First-principles data

| formula | symmetry | functional | g(EF) [per eV per atom] |
|---|---|---|---|
| Y2PtZn2 | C2/m | r²SCAN | 0.69 |
| Sc5Ir4Pt | P4/mmm | r²SCAN | 0.29 |